We ran r²SCAN on W9Os2C7 (R-3m, rhombohedral) and found that its volume is 11.4 Å³ per atom.
We ran r²SCAN on NaEuW2O6 (Fm-3m, cubic) and found that its volume is 12.1 Å³ per atom.
We ran r2SCAN+rVV10 on CaBe2(BO3)2 (R-3, rhombohedral) and found that its volume is 10.5 Å³ per atom.
When Tm3YO6 (R-3, rhombohedral) is calculated with GGA-PBE, the volume is 14.6 Å³ per atom.